Compound	Symmetry	Functional	Net magnetic moment [μB/atom]
GeRu3	#225	WC	0.38